Simulation summary

Q: What does MGGAC give for GdGa<sub>3</sub>O<sub>6</sub> in No. 146 (uniaxially strained by -1.2% along [0001])?
A: The magnetization M is 0.70 Bohr magnetons per atom.

Q: What does HSE12s give for Cu3Au-type MnPt<sub>3</sub>?
A: The magnetization M is 1.38 Bohr magnetons per atom.
When it is measured, the saturation moment per atom is 1.03 μB (Cu3Au type, 77 K).

Q: What does HSE06 give for MgCdHgMnO<sub>4</sub> in No. 8 (fixed MgCdHgZnO<sub>4</sub> cell)?
A: The magnetization M is 0.62 Bohr magnetons per atom.

Q: What does M08-HX give for Zn<sub>5</sub>NiO<sub>6</sub> in No. 12 (+1.5% shear deformation between [100] and [010])?
A: The magnetization M is 0.17 Bohr magnetons per atom.

Q: What does LAK give for FeCo<sub>4</sub>Mn in No. 156?
A: The magnetization M is 2.28 Bohr magnetons per atom.

Q: What does PBEsol+SOC give for TiTaCd<sub>2</sub> in No. 123?
A: The magnetization M is 0.23 Bohr magnetons per atom.

Task: estimate the HSE06+D3(BJ) result for V<sub>2</sub>CdCl<sub>6</sub> in No. 12 (remark: not the ground state).
Answer: magnetization M 0.67 Bohr magnetons per atom

Task: estimate the optPBE-vdW result for LaMnCo<sub>2</sub> in No. 166.
Answer: magnetization M 0.87 Bohr magnetons per atom